Calculated properties

crystal; symmetry; system; method; remark; result
monoclinic zirconia; -; complex formed by a N atom occupying an O lattice site and a Cl atom occupying an O lattice site, charge -1, spin 1/2, on the O site with 4 Zr at a mean 2.21 Å and the O site with 3 Zr at a mean 2.09 Å, about C1 symmetry, nucleus: Cl with 3 Zr at 2.42 to 2.63 Å, 2 O at 2.63 to 2.69 Å and 1 N at 2.70 Å, part of the defect, 2.42 Å from the atom with the most spin; r²SCAN on HSE06 geometries; "the isotropic part lacks core polarization; in a test radical the isotropic part was over 25% off the all-electron value"; "isotropic ³⁵Cl hyperfine coupling a -2.10 MHz; axial ³⁵Cl hyperfine coupling b (A∥ = a + 2b) -0.25 MHz"
monoclinic hafnium oxide; P2_1/c; Br atom occupying an O lattice site, charge 0, spin 1/2, on the O site with 3 Hf at a mean 2.08 Å, about C1 symmetry, nucleus: Hf with 6 O at 2.08 to 2.24 Å and 1 Br at 2.49 Å, with the most spin; r²SCAN on HSE06 geometries; "hardly checked against measurements for such a metal; the orbital term is left out, and may be large; the isotropic part lacks core polarization"; "isotropic ¹⁷⁷Hf hyperfine coupling a -25.5 MHz; axial ¹⁷⁷Hf hyperfine coupling b (A∥ = a + 2b) -5.45 MHz"
hydrolytic cleavage of the silicon–oxygen bond of the SiO2 model compound Si(OSiH3)F2-OSiH3 by H3O⁺ in aqueous acid; -; 6 further explicit waters, etchant at 1 mol/L, associative path; LC-ωPBE-D3(BJ)/SMD//B3LYP-D4; "this method missed its lab check; the change with temperature is unreliable; probably too high, as the hydronium must stay beside the bond"; "log10 of the Eyring rate per bond in s⁻¹ (80 °C, 1 mol/L of etchant) 1.8; log10 of the Eyring rate per bond in s⁻¹ (160 °C, 1 mol/L of etchant) 1.9"
amorphous In-Ga-Zn oxide (In:Ga:Zn = 2:3:1); -; "O atom (bonded to 1 In, 1 Ga and 2 Zn; 3.72 Å from the defect) at an O vacancy holding one H (charge -1; as H on metal; the missing O was bonded to 1 In, 2 Ga and 1 Zn; nearest metals Ga at 1.6 Å, Ga at 1.8 Å, Zn at 2.5 Å, In at 2.8 Å and Ga at 3.3 Å)"; r2SCAN meta-GGA; "not checked against measurements; a learned potential made the glass; metals trap two of the electrons, and in HSE06 such forms are almost never as stable as charge +1; without the cell's charged background, about 0.2 eV higher per unit of positive charge; with the core hole its sign may differ"; "initial-state O 1s binding-energy shift (relative to its element's mean in the defect-free film) 0.40 eV; initial-state O 1s binding-energy shift (relative to the same atom without the defect) 0.20 eV"
outward diffusion of O at the Pt(111) surface; -; the most weakly bound atom of an adsorbed layer of 14.8 O atoms/nm² (7 per cell), with the others left on the surface, from its most stable site 2.15 to 4.3 Å deep to that up to 2.15 Å deep; BEEF-vdW on rescaled rev-vdW-DF2 geometries; "not checked against measurements; metastable, as a structure with a displaced host atom lies lower; the saddle leads to a state with a displaced host atom; not the effective barrier, as the route passes a lower minimum that would trap the atom"; energy of the saddle point relative to the starting site (without zero-point energy) 0.48 eV
hydrogen transfer to the surface (CH3CH(CH2)CH3* → CH3C(CH2)CH3* + H*) on Al-terminated Al3Ta(110) with an initial Al adatom density of 17.2 nm⁻²; -; 1.4 nm² cell; optB88-vdW//rev-vdW-DF2; "the same calculation in rev-vdW-DF2 missed its lab check on clean surfaces' barriers; the surface itself rearranges"; activation barrier from the adsorbed reactant 1.12 eV
CH3OH adsorbed on the (111) face of rhodium with an existing adlayer of 1.3 acac/nm²; -; 1.57 nm² cell, acac: acetylacetonate; r²SCAN+rVV10//rev-vdW-DF2; "the same calculation in rev-vdW-DF2 missed its lab check on clean surfaces; the slab's lower magnetic state isn't used; the clean surface's cell may differ in width"; change in adsorption energy from the clean surface (positive if weaker) -0.19 eV
orthorhombic (Pca2_1) ZrO2(001) ferroelectric capacitor with Mo(110) electrodes at zero bias; -; 8 cation planes thick, bcc Mo strained to fit the film, abrupt single-domain model, polarization counted from cubic fluorite, with 1/2 O removed and 1/2 F added for each outermost cation at its top interface, at the top electrode; RPBE on r²SCAN+rVV10 geometries; "the same calculation in r2SCAN+rVV10 missed its lab check; includes any change in the interface's bonding"; change in the electron barrier on polarization switching (pointing away from the electrode minus toward it) -0.22 eV
bare RuAl(110); -; ordered monolayer of the phosphonic acid C18H39O3P (R-PO(OH)2 → RPO3H* + ½ H2, R = octadecyl), 3.99 molecules per nm², 1 per cell; r²SCAN+rVV10 on rev-vdW-DF2 geometries; "not checked against measurements; r2SCAN+rVV10's magnetism here may be an artefact"; "reaction energy per molecule (from the uncoated surface and the gas, negative if favourable) -3.42 eV; work function of the uncoated surface 4.80 eV"
hydroxylated α-Al2O3(0001), with 15.3 bridging OH per nm²; -; Al atom (bonded to 3 C, and to O of the surface) of intact adsorbed Al(iBu)3, coverage 0.73 per nm²; r²SCAN ΔSCF on r²SCAN+rVV10 geometries; its lab check passed, but had no case like this; "core-level Al 2p3/2 binding-energy shift (relative to the substrate's own line) -0.85 eV; initial-state part of the Al 2p3/2 shift (relative to the substrate's own line) -0.68 eV; final-state (screening) part of the Al 2p3/2 shift (relative to the substrate's own line) -0.17 eV"
4H-silicon carbide; -; complex formed by a Cl atom occupying a C lattice site and a B atom occupying a Si lattice site, 4H polytype, charge +2, on the Si site with 4 C at 1.88 to 1.89 Å and the C site with 4 Si at 1.88 to 1.90 Å, atom: Cl with 3 Si at 2.24 to 2.25 Å and 1 B at 2.37 Å, part of the defect; r2SCAN meta-GGA; -; Bader charge of Cl (ground state) -0.88 e
clean (100) facet of TiC; -; ordered monolayer of the carboxylic acid C7H6O2 (R-COOH → RCOO* + ½ H2, R = phenyl); rev-vdW-DF2; "not checked against measurements; a small difference, which magnifies errors"; "reaction energy per added molecule (on going from 3.06 to 3.57 per nm², negative if favourable) -1.6 eV; reaction energy per added molecule (on going from 3.57 to 4.29 per nm², negative if favourable) -1.7 eV"
AlN (aluminum nitride); -; complex formed by a missing N atom and a Be atom occupying an Al lattice site, charge -1, spin 1/2, about Cs symmetry, nucleus: N with 4 Al at 1.88 to 1.90 Å, 1.9 Å from the atom with the most spin; r²SCAN on HSE06 geometries; -; "quadrupole coupling eQVzz/h of ¹⁴N 0.13 MHz; net spin on the atom (in its Voronoi cell) 0.036 electrons"
bare (100) face of TiN; -; "surface Ti atom (bonded to 5 N, and to B of the adsorbate; level with the adsorbate-free surface's top heavy atom) beside the adsorbed product of the step B2H6 → H* + B2H5* (B2H6 dissociates at its B-H bond), coverage 0.86 per nm²"; r²SCAN on r²SCAN+rVV10 geometries; the product may have lower forms; "Bader charge of Ti (ground state) 1.82 e; Bader charge of Ti (with the core hole, counting its charge) 1.43 e"
β-gallium oxide; -; complex formed by a Cl atom occupying an O lattice site and a Be atom occupying a Ga lattice site, charge +1, spin 1/2, on the Ga site with 4 O at a mean 1.84 Å and the O site with 3 Ga at a mean 1.91 Å, about C1 symmetry, nucleus: Cl with 1 Be at 2.15 Å and 2 Ga at 2.36 to 2.40 Å, part of the defect, 2.89 Å from the atom with the most spin; r²SCAN on HSE06 geometries; -; "quadrupole coupling eQVzz/h of ³⁵Cl 15.4 MHz; net spin on the atom (in its Voronoi cell) 0.026 electrons"
2H-tungsten diselenide; -; missing W atom, net spin 3 μB at charge -1 and 2 μB at charge -2; DD-r²SCAN; "the spin is unsure; a lower electronic state was found; an unsure charge correction; such values missed their lab check"; "relaxation energy (charge -1, from the geometry of charge -2) 0.12 eV; Huang Rhys factor (charge -1, from the geometry of charge -2) 12; effective phonon energy (charge -1, along the -1/-2 configuration coordinate) 10 meV; relaxation energy (charge -2, from the geometry of charge -1) 0.14 eV; Huang Rhys factor (charge -2, from the geometry of charge -1) 13; effective phonon energy (charge -2, along the -1/-2 configuration coordinate) 10 meV"
the reaction Al(hfac)(CH3)* → Al(CH3)* + hfac* on Al/Cu-terminated η2-CuAl(001) (axes b < c < a); -; hfac: hexafluoroacetylacetonate; harmonic transition-state theory on rev-vdW-DF2; "this method missed its lab check on barriers; a lower path, on which other bonds change too, may exist"; "log10 of the forward rate constant in s⁻¹ (200 °C) -6.7; log10 of the forward rate constant in s⁻¹ (300 °C) -3.1; log10 of the forward rate constant in s⁻¹ (400 °C) -0.6; log10 of the backward rate constant in s⁻¹ (300 °C, per site at unit coverages) 6.0"
Si (silicon); -; complex formed by an interstitial O atom and substitutional Te, net spin 1 μB at charge +1 and 0 μB at charge 0; HSE06 hybrid DFT; depends on the cell's size; "mass-weighted displacement ΔQ between the charge states (+1/0) 0.45 amu^½ Å; largest displacement of an atom between the charge states (+1/0) 0.04 Å"
InAs (indium arsenide); -; Mo atom occupying an In lattice site, charge +1, 2 unpaired electrons, no free-carrier scattering, 1e20 defects/cm³; r²SCAN + T-matrix and Boltzmann transport; "this method missed its lab check on dopants that give free carriers; leaves out scattering by the defect's spin or reorientation; the host's gap nearly or wholly closes in this functional"; "mean phonon-defect scattering rate from the mass change alone (0.5 THz) 0.0017 ns⁻¹; mean phonon-defect scattering rate from the mass change alone (1 THz) 0.049 ns⁻¹; mean phonon-defect scattering rate from the mass change alone (1.5 THz) 0.98 ns⁻¹; mean phonon-defect scattering rate from the mass change alone (2 THz) 1.6 ns⁻¹"
Ru (ruthenium); P6_3/mmc; substitutional-interstitial Ta-O pair (Ta on the Ru site), 96-site supercell; r2SCAN meta-GGA; "not checked against measurements; only an order of magnitude, with no vibrational entropy"; "log10 of the equilibrium pairing constant (the pairs' concentration over the product of the lone atoms', all per host atom, in dilute solution at 100 °C) 8.6; log10 of the equilibrium pairing constant (the pairs' concentration over the product of the lone atoms', all per host atom, in dilute solution at 400 °C) 5.0"
SiCl2 adsorbed on the Si-terminated HfSi(210) surface (b < c < a); -; -; rev-vdW-DF2; this method missed its lab check on binding energies; "harmonic free energy of adsorption at 10 Pa (200 °C) -1.36 eV; harmonic free energy of adsorption at 10 Pa (300 °C) -1.10 eV; harmonic free energy of adsorption at 10 Pa (400 °C) -0.85 eV"
non-crystalline Si3N4 with 4.3 F and 4.3 NH terminations per nm²; -; "Cl atom (bonded to Zr; one of 4 alike) of intact adsorbed ZrCl4, coverage 0.86 per nm²"; PBEsol ΔSCF on r²SCAN+rVV10 geometries; "its lab check passed, but had no case like this; one small patch, and a learned potential made the glass; the surface is metastable, as it has a lower form"; core-level Cl 2p3/2 binding energy (from the vacuum level of the adsorbate-free surface, calibrated to one measured line) 203.87 eV
α-cristobalite SiO2(101) with 4.9 single silanols per nm²; -; band of the symmetric Al-C stretch of CH3 bonded to Al (one mode per cell) at the reacting site after the step O-SiMe3* + AlMe3 → O-AlMe2* + SiMe4 (earlier: SiMe3(NMe2) binds at O-H and loses NMe2 as HNMe2), 1.6 nm² cell; r²SCAN+rVV10; the product may have lower forms; "mean length of the stretching bonds 1.962 Å; Cartesian force constant between the bond's two atoms (along the bond) 12.0 eV/Å²"
amorphous ternary oxide containing indium and zinc in a mole ratio of 2 to 1; -; "O atom (bonded to 3 In and 1 Zn; 2.72 Å from the defect) at interstitial H (charge -1; as a hydroxyl; nearest metals Zn at 2.2 Å, In at 2.3 Å, In at 2.4 Å, In at 2.6 Å and Zn at 2.7 Å)"; LAK on r²SCAN geometries; "such values missed their lab check; a learned potential made the glass; it may ionize in a larger cell; metals trap two of the electrons, and in HSE06 such forms are almost never as stable as charge +1; includes a lasting rearrangement of the glass"; quadrupole coupling C_Q of ¹⁷O 2.19 MHz
TiSi2 (titanium disilicide); Cmcm; vanadium atom occupying a Si lattice site, the lowest of the inequivalent sites; PBEsol on r²SCAN geometries; not checked against measurements; solution energy (against bulk V and bulk Si) 0.84 eV
the aqueous equilibrium [Ir(H2O)6]³⁺ + C6H5N3 ⇌ [Ir(C6H5N3)(H2O)5]³⁺ + H2O; -; ligand, in any protonation state: benzotriazole; PBE0-D3(BJ)/SMD//B3LYP-D4 with 12 explicit outer waters; "the same calculation in ωB97M-V/SMD missed its lab check; the method's mean absolute error on like measurements is 3.3 log units"; log10 of the binding constant at 25 °C 10.1
reaction Ta(NH2)(Cp)* + H* → Ta(NH2)* + CpH* on N-terminated ε-TaN(10-11); -; -; optB88-vdW//rev-vdW-DF2; "the same calculation in rev-vdW-DF2 missed its lab check; the surface itself rearranges; a much lower path may exist; the path's real top is probably higher; only an estimate, as no saddle converged"; activation barrier from the separately adsorbed reactants 3.13 eV
a shorted capacitor of polar (Pca21) HfO2 (001) between Mo(110) electrodes; -; 8 cation planes thick, bcc Mo strained to fit the film, abrupt single-domain model, polarization counted from cubic fluorite, with 1/2 O removed and 1/2 N added for each outermost cation at its top interface, polarized away from the top interface, at the interface that the polarization points away from; r²SCAN+rVV10; not checked against measurements; "distance from the film's outermost cations to the electrode's first plane 2.79 Å; buckling of the electrode's first plane 0.32 Å; Bader charge of the nearer half of the electrode 3.84 e/nm²; mean Bader charge of the film's outermost N -1.42 e; mean Bader charge of the film's outermost O -1.23 e; greatest height of the film's N beyond its outermost cations 1.55 Å"
reaction Sc(CH3C(O)CHC(CH2)O)(acac)* → Sc(acac)* + CH3C(O)CHC(CH2)O* on Sc/Si-terminated ScSi(010) (axes c < a < b); -; acac: acetylacetonate; harmonic transition-state theory on optB88-vdW//rev-vdW-DF2; "the same calculation in rev-vdW-DF2 missed its lab check on barriers; only an estimate, as no saddle converged"; "log10 of the forward rate constant in s⁻¹ (200 °C) -10.4; log10 of the forward rate constant in s⁻¹ (300 °C) -6.4; log10 of the forward rate constant in s⁻¹ (400 °C) -3.6; log10 of the backward rate constant in s⁻¹ (300 °C, per site at unit coverages) 8.8"
the gas-phase dissociative ionization e⁻ + CrO2(OH)(OiPr) → CrO(OH)(OiPr)⁺ + O + 2 e⁻; -; -; r²SCAN-D4//ωB97X-D3(BJ); "not checked against measurements; the double hybrid and the other functionals disagree"; thermochemical threshold energy at 0 K 13.33 eV
single Hf atom on suspended single-layer 1H-MoTe2 with one V_Te in the top face; -; where it lands from above; r²SCAN+rVV10; this method missed its lab check; height above the sheet's mid-plane 1.86 Å
nitrogen vacancy with an added hydrogen atom near the interface of Si3N4 deposited on the polar faces of GaN; -; 5.1 Å into the amorphous Si3N4 from interface 1, the Ga face, (0001), of GaN against Si3N4; r2SCAN meta-GGA; "one site in one model; shallow levels aren't counted; the passivant doesn't stay bonded at the defect; includes a wider rearrangement of the stack; its rebonding leaves an atom further out short of a bond; its depth differs with its charge"; "stable charge with the Fermi level at the VBM of GaN 2 e; stable charge with the Fermi level at the CBM of GaN 1 e"